When a V(O)⁰ center in Mn2FeO5 [Cmcm, no. 63] (O-rich limit) is calculated with r2SCAN meta-GGA, the formation energy is 2.57 eV.
When strontium chromite [P4/mmm, no. 123] is calculated with r²SCAN+U, the magnetic moment is 0.00 μB/atom.
When a ZrRuAs(11-21) slab [P-62m, no. 189] is calculated with r2SCAN meta-GGA, the surface energy is 1.47 J/m2.
When RbY3Hf2O9 [P21/m, no. 11] is calculated with r²SCAN+rVV10 (remark: with most of the surface rearranged), the mean surface energy of the equilibrium shape is 0.89 J/m², the share of the equilibrium shape on its main form of face is 50 %, the flatness of the equilibrium shape is 1.34, the elongation of the equilibrium shape is 1.43, the sphericity of the equilibrium shape is 0.80 and the formation energy of a 5 nm particle is -3.535 eV per atom.
When Ni3Rh3Ge2As2 [Amm2, no. 38] is calculated with r2SCAN meta-GGA, the formation energy is -0.38 eV/atom.
We ran r2SCAN meta-GGA on a Mg5Rh4Hg2(0001) slab [R-3m, no. 166] and found that its surface energy is 1.14 J/m2.
We ran r2SCAN meta-GGA on sinoite (disilicon dinitride oxide) and found that its magnetic moment is 0.00 μB/atom.
We ran r²SCAN+rVV10 on Ca4Bi9CdSbO30 [P312, no. 149] and found that its magnetic moment is 0.00 μB/atom.
We ran r²SCAN+rVV10 on the (100) surface of In2AlSb3 [I-4m2] and found that its surface energy is 0.61 J/m2.
When a Ba3Sn(PF6)8(013) slab [Amm2, no. 38] is calculated with r²SCAN+rVV10 (remark: perhaps lowered by a distortion), the surface energy is 0.27 J/m2.
We ran r2SCAN meta-GGA on Zr4Co7Sn4 [R3m, no. 160] (remark: the magnetic order is undecided) and found that its magnetic moment is 0.00 μB/atom.
We ran r²SCAN+rVV10 on a Ta4Se9(0001) slab [R3m, no. 160] and found that its surface energy is 0.11 J/m2.